Task: estimate the PBEsol result for the neutral S vacancy (V_S) (4-fold site) in picotpaulite (Fe2TlS3) (24-atom cell) (remark: doubtful: the cells may be in different spin or electronic states, so their differences needn't come from the stated change).
Answer: net spin moment of the cell 3.929 μB